Computed values

Formula; Symmetry; System; Functional; Result
AcCl3; P63/m; O on Cl's site; r²SCAN+rVV10 with HSE06 band edges; "number of unpaired spins in charge state +2 1; number of unpaired spins in charge state +1 0.00; number of unpaired spins in charge state 0 1; number of unpaired spins in charge state -1 0.00"
(10-1) WYN3 surface; No. 11; terminated by N over Y; r2SCAN meta-GGA; outward displacement of the outermost N atoms relative to the slab centre -0.13 Å